Simulation summary

| Crystal | Case | Theory | Remark | Stable charge across the gap of amorphous InGaZnO4 [e] |
|---|---|---|---|---|
| Sn_Ga defect near the interface between amorphous HfO2 and the amorphous InGaZnO4 beneath it | in the amorphous InGaZnO4, 6.2 Å away from interface 1 | TASK | one site in one model; shallow levels aren't counted | 1 |
| V_O near the a-SiO2/a-InGaZnO4 interface | 1.6 Å from interface 1 in a-SiO2, coordinated by 2 Si and 1 Zn | HSE06 hybrid DFT | one site in one model; shallow levels aren't counted | 2 |
| near-interfacial V_O defect with one Cl atom added, a-Al2O3 on a-InGaZnO4 | in the amorphous Al2O3, 0.6 Å away from interface 1 | r2SCAN meta-GGA | one site in one model; shallow levels aren't counted | 1 |